Computed values

When the reaction HF(g) → HF(surface, split or whole) on restructured a-SiO2 with F after adsorption of 4.1 HF molecules per nm² (1.45 nm^2 surface supercell) is calculated with (RPA+rSE)@PBEsol//r2SCAN+rVV10 (remark: not checked against measurements; a rebuilt layer, which a real surface needn't reach; one patch of a glass that a learned potential made), the mean reaction energy between zero coverage and this coverage is -0.71 eV. When an O atom (bonded to 1 In, 2 Ga and 1 Zn; 2.87 Å from the defect) at an O vacancy holding two H (charge +2; as one H on metal and a hydroxyl; the missing O was bonded to 1 In, 1 Ga and 2 Zn; nearest metals Ga at 1.8 Å, In at 2.1 Å, Zn at 2.4 Å, Zn at 2.5 Å and In at 3.5 Å) in a-InGaZnO4 cooled at a rate of 270 × 10¹² K/s is calculated with r2SCAN meta-GGA (remark: not checked against measurements; a learned potential made the glass; without the cell's charged background, about 0.2 eV higher per unit of positive charge; with the core hole its sign may differ), the O 1s binding energy shift in the initial-state approximation, relative to the O mean in the pristine film is 0.82 eV and the O 1s binding energy shift in the initial-state approximation, relative to the same atom without the defect is 0.10 eV.